Calculated properties

compound; symmetry; method; remark; result
BiYb2Te; R-3m; DFT (PBEsol); -; "stiffness matrix element C44 41.08 GPa; Poisson's ratio (Hill) 0.288; polycrystalline longitudinal elastic wave velocity v_l 2.774 km s⁻¹; polycrystalline shear wave velocity 1.513 km s⁻¹; Debye temperature (elastic) 161.5 K"
scheelite-type barium tungstate; -; DFT (r2SCAN); -; "stiffness matrix element C44 28.47 GPa; Poisson's ratio (Hill) 0.319; polycrystalline longitudinal elastic wave velocity v_l 3.947 km s⁻¹; polycrystalline shear wave velocity 2.037 km s⁻¹; Debye temperature (elastic) 264.8 K"
Al4Pd5Ag; P4/mmm; PET-OMat-S (machine-learned potential); -; "stiffness matrix element C44 69.12 GPa; Poisson's ratio (Hill) 0.358; polycrystalline longitudinal elastic wave velocity v_l 4.827 km s⁻¹; polycrystalline shear wave velocity 2.269 km s⁻¹; Debye temperature (elastic) 308.7 K"
MgRhPdZn; F-43m; DFT (PBEsol); -; "stiffness matrix element C44 91.01 GPa; Poisson's ratio (Hill) 0.302; polycrystalline longitudinal elastic wave velocity v_l 5.234 km s⁻¹; polycrystalline shear wave velocity 2.787 km s⁻¹; Debye temperature (elastic) 384.1 K"
CaMnAs; P4/nmm; r2SCAN+D3(BJ); doubtful; "stiffness matrix element C44 44.44 GPa; Poisson's ratio (Hill) 0.201"
W2BaK2O8; R-3m; CHGNet 0.3.0 (machine-learned potential); -; "stiffness matrix element C44 0.92 GPa; Γ-point frequency of the computational cell's topmost phonon branch 864.1 cm^-1; Poisson's ratio (Hill) 0.415; polycrystalline longitudinal elastic wave velocity v_l 2.342 km s⁻¹; polycrystalline shear wave velocity 0.890 km s⁻¹; Debye temperature (elastic) 113.1 K"
V2ZrN; P4/nmm; PET-OMAD-S (machine-learned potential); -; "stiffness matrix element C44 30.27 GPa; Poisson's ratio (Hill) 0.345; polycrystalline longitudinal elastic wave velocity v_l 6.595 km s⁻¹; polycrystalline shear wave velocity 3.207 km s⁻¹; Debye temperature (elastic) 459.6 K"
RuTi2NbN4; P3m1; PET-MAD-S 1.6 (machine-learned potential); -; "stiffness matrix element C44 171.2 GPa; Poisson's ratio (Hill) 0.261; polycrystalline longitudinal elastic wave velocity v_l 8.012 km s⁻¹; polycrystalline shear wave velocity 4.554 km s⁻¹; Debye temperature (elastic) 698.2 K"
ordered Mg0.5Hg0.5O; R-3m; vdW-DF-C09; -; stiffness matrix element C44 -6.41 GPa
Ga5NAs4; I-4m2; PET-MAD-S 1.6 (machine-learned potential); -; "stiffness matrix element C44 62.64 GPa; Poisson's ratio (Hill) 0.239; calculated Vickers hardness (empirical relation) 7.479 GPa; polycrystalline longitudinal elastic wave velocity v_l 5.136 km s⁻¹; polycrystalline shear wave velocity 3.006 km s⁻¹; Debye temperature (elastic) 365.2 K"
ordered In0.5Ga0.5P0.75Sb0.25; R3m; PET-OMAD-S (machine-learned potential); -; "stiffness matrix element C44 27.86 GPa; Poisson's ratio (Hill) 0.286; calculated Vickers hardness (empirical relation) 4.706 GPa; polycrystalline longitudinal elastic wave velocity v_l 4.608 km s⁻¹; polycrystalline shear wave velocity 2.525 km s⁻¹; Debye temperature (elastic) 287.4 K"
Zn2Zr3La2; R3m; PET-MAD-S 1.6 (machine-learned potential); -; "stiffness matrix element C44 10.29 GPa; Poisson's ratio (Hill) 0.356; polycrystalline longitudinal elastic wave velocity v_l 3.452 km s⁻¹; polycrystalline shear wave velocity 1.632 km s⁻¹; Debye temperature (elastic) 188.3 K"
Cd2HgSSe2; P3m1; Stillinger-Weber (force field); -; "stiffness matrix element C44 26.22 GPa; Poisson's ratio (Hill) 0.277; polycrystalline longitudinal elastic wave velocity v_l 3.853 km s⁻¹; polycrystalline shear wave velocity 2.141 km s⁻¹; Debye temperature (elastic) 237.1 K"
YCuIn5; P4/mmm; PET-OMAD-S (machine-learned potential); -; "stiffness matrix element C44 15.31 GPa; Poisson's ratio (Hill) 0.367; polycrystalline longitudinal elastic wave velocity v_l 3.368 km s⁻¹; polycrystalline shear wave velocity 1.545 km s⁻¹; Debye temperature (elastic) 183.7 K"
half-Heusler PdTiGe; -; DFT (PBEsol); -; "stiffness matrix element C44 77.60 GPa; Poisson's ratio (Hill) 0.337; polycrystalline longitudinal elastic wave velocity v_l 5.501 km s⁻¹; polycrystalline shear wave velocity 2.729 km s⁻¹; Debye temperature (elastic) 355.0 K"
LiScSnPbO6; R3; DFT (PBEsol); -; "stiffness matrix element C44 58.79 GPa; Γ-point frequency of the computational cell's topmost phonon branch 611.1 cm^-1; alloy formation enthalpy from the R3 parent compounds LiScPb2O6 and LiScSn2O6 3.576 meV atom⁻¹; Poisson's ratio (Hill) 0.282; polycrystalline longitudinal elastic wave velocity v_l 5.527 km s⁻¹; polycrystalline shear wave velocity 3.044 km s⁻¹"
ordered RbBa0.5Sr0.5I3; R3; MACE-MPA-0 (machine-learned potential); -; "stiffness matrix element C44 4.92 GPa; Γ-point frequency of the computational cell's topmost phonon branch 112.4 cm^-1; Poisson's ratio (Hill) 0.372; polycrystalline longitudinal elastic wave velocity v_l 2.313 km s⁻¹; polycrystalline shear wave velocity 1.045 km s⁻¹; Debye temperature (elastic) 92.66 K"
PdTiZr; I4mm; PET-OMat-S (machine-learned potential); -; "stiffness matrix element C44 58.47 GPa; Poisson's ratio (Hill) 0.362; polycrystalline longitudinal elastic wave velocity v_l 4.816 km s⁻¹; polycrystalline shear wave velocity 2.240 km s⁻¹; Debye temperature (elastic) 285.5 K"
LiCdTeI; R3m; PET-OMat-S+D3(BJ) (machine-learned potential); -; "stiffness matrix element C44 5.70 GPa; Poisson's ratio (Hill) 0.367; polycrystalline longitudinal elastic wave velocity v_l 2.726 km s⁻¹; polycrystalline shear wave velocity 1.251 km s⁻¹; Debye temperature (elastic) 130.5 K"
NiPtAuTa; I-4m2; PET-OMat-S (machine-learned potential); -; "stiffness matrix element C44 84.12 GPa; Poisson's ratio (Hill) 0.387; polycrystalline longitudinal elastic wave velocity v_l 4.120 km s⁻¹; polycrystalline shear wave velocity 1.768 km s⁻¹; Debye temperature (elastic) 239.8 K"
Sr2AgCuAs2; P-6m2; DFT (PBEsol); -; "stiffness matrix element C44 33.96 GPa; Poisson's ratio (Hill) 0.237; polycrystalline longitudinal elastic wave velocity v_l 4.290 km s⁻¹; polycrystalline shear wave velocity 2.520 km s⁻¹; Debye temperature (elastic) 292.6 K"
V3TiC2N2; I4/mmm; PET-MAD-S 1.6 (machine-learned potential); -; "stiffness matrix element C44 91.57 GPa; Poisson's ratio (Hill) 0.273; polycrystalline longitudinal elastic wave velocity v_l 8.603 km s⁻¹; polycrystalline shear wave velocity 4.810 km s⁻¹; Debye temperature (elastic) 765.1 K"
ordered Cd0.75Hg0.25S0.5Se0.5; R3m; PET-MAD-S 1.6 (machine-learned potential); -; "stiffness matrix element C44 11.89 GPa; Poisson's ratio (Hill) 0.375; polycrystalline longitudinal elastic wave velocity v_l 3.493 km s⁻¹; polycrystalline shear wave velocity 1.562 km s⁻¹; Debye temperature (elastic) 174.3 K"
Sc2AsSe; P63/mmc; PET-OMat-S (machine-learned potential); -; "stiffness matrix element C44 63.14 GPa; Poisson's ratio (Hill) 0.237; polycrystalline longitudinal elastic wave velocity v_l 5.495 km s⁻¹; polycrystalline shear wave velocity 3.226 km s⁻¹; Debye temperature (elastic) 386.9 K"
NbZrP; I4/mmm; PET-OMat-S (machine-learned potential); -; "stiffness matrix element C44 86.92 GPa; Poisson's ratio (Hill) 0.353"
AcZn2PN4; I-42m; PET-MAD-S 1.6+D3(BJ) (machine-learned potential); -; "stiffness matrix element C44 81.26 GPa; Poisson's ratio (Hill) 0.318; polycrystalline longitudinal elastic wave velocity v_l 5.885 km s⁻¹; polycrystalline shear wave velocity 3.042 km s⁻¹; Debye temperature (elastic) 440.3 K"
ordered Cd0.25Hg0.5Zn0.25S; R3m; PET-OMat-S (machine-learned potential); -; "stiffness matrix element C44 16.57 GPa; Poisson's ratio (Hill) 0.344; polycrystalline longitudinal elastic wave velocity v_l 3.653 km s⁻¹; polycrystalline shear wave velocity 1.782 km s⁻¹; Debye temperature (elastic) 203.8 K"
RhLaSi; P4/nmm; PET-OMat-S (machine-learned potential); -; "stiffness matrix element C44 26.99 GPa; Poisson's ratio (Hill) 0.228; polycrystalline longitudinal elastic wave velocity v_l 4.118 km s⁻¹; polycrystalline shear wave velocity 2.444 km s⁻¹; Debye temperature (elastic) 290.4 K"
AlGa2ZnCa; I-4m2; PET-OMAD-S (machine-learned potential); -; "stiffness matrix element C44 42.07 GPa; Poisson's ratio (Hill) 0.245; polycrystalline longitudinal elastic wave velocity v_l 4.808 km s⁻¹; polycrystalline shear wave velocity 2.795 km s⁻¹; Debye temperature (elastic) 347.2 K"
Al3Mo; P63/mmc; EAM (force field); doubtful: the cell is unstable against strain in DFT; "stiffness matrix element C44 13.20 GPa; Poisson's ratio (Hill) 0.346; polycrystalline longitudinal elastic wave velocity v_l 4.792 km s⁻¹; polycrystalline shear wave velocity 2.326 km s⁻¹; Debye temperature (elastic) 301.2 K"
PdVGe; P-62m; MACE-MPA-0 (machine-learned potential); "not the ground state; doubtful: it relaxed to a cell whose proportions differ from the given one's by over 8%"; "stiffness matrix element C44 93.08 GPa; Poisson's ratio (Hill) 0.320; polycrystalline longitudinal elastic wave velocity v_l 5.212 km s⁻¹; polycrystalline shear wave velocity 2.682 km s⁻¹; Debye temperature (elastic) 363.4 K"
AlZn3; P-6m2; MACE-MPA-0 (machine-learned potential); doubtful: the cell is unstable against strain in DFT; "stiffness matrix element C44 7.61 GPa; Poisson's ratio (Hill) 0.406; polycrystalline longitudinal elastic wave velocity v_l 3.805 km s⁻¹; polycrystalline shear wave velocity 1.516 km s⁻¹; Debye temperature (elastic) 204.2 K"